DFT results

crystal & case & theory & remark & saddle-point energy relative to the isolated reactants [eV] & activation energy E$_{a}$ referenced to the adsorbed state [eV] & change in transition-state energy on inhibition, inhibited minus uninhibited, most favourable site on each surface [eV] \\
\hline
amorphous SiO2 with 4.1 OH per nm² & reaction O-H* + MoCp2H2 → O-MoH(C5H5)2* + H2 (MoCp2H2 = bis(cyclopentadienyl)dihydridomolybdenum) at a full inhibitor layer of (dimethylamino)trimethylsilane (bound by SiMe3(NMe2) + H* → SiC3H9* + C2H7N; 2.8 per nm²), less one molecule per cell,, 1.45 nm² cell & optB88-vdW//r²SCAN+rVV10 & not checked against measurements; a spectator ligand has slipped on or left its metal; one patch of a glass that a learned potential made; the slab has a lower form & 1.41 & 2.34 & 1.59 \\